{"formula": "AlGaAs2(11-20) surface", "sg": "P3m1", "case": "4.0 Å slab", "xc": "PBEsol", "electron affinity (EA) [eV]": 3.8}